Computed values

PBEsol predicts that As2O5 [Fdd2] (-1.2% biaxial strain in the (100) plane) (remark: doubtful) has a hole mass (harmonic mean over directions) of 6.707 m_e.